amorphous Si3N4 with 4.3 NH2 and 4.3 NH per nm², reaction C5H9O2* + H* → tBuCOOH at a full inhibitor layer of pivalic acid (bound by tBuCOOH + NH2* → C5H9O2* + NH3; 3.4 per nm²), 1.16 nm² cell | optB88-vdW//r2SCAN+rVV10 (remark: r2SCAN+rVV10 missed its lab check on layers' densities and losses; a higher saddle may lie on the way; its edge-sharing tetrahedra may be unusually reactive; one patch of a glass that a learned potential made; the slab has a lower form) | energy barrier to reaction: 2.94 eV
hydroxylated α-Al$_{2}$O$_{3}$(0001) with 15.3 bridging OH/nm², reaction O-H* + MoCl5 → O-MoCl4* + HCl (first ligand exchange), surface supercell of 1.37 nm² | r2SCAN+rVV10 (remark: this method missed its lab check on barriers) | activation barrier relative to an intermediate: 0.58 eV | E$_{TS}$ − E(separated reactants): -1.16 eV | E$_{a}$,rev (from an intermediate): 0.79 eV | overall energy barrier including desorption (largest rise from any state to a later one): 0.77 eV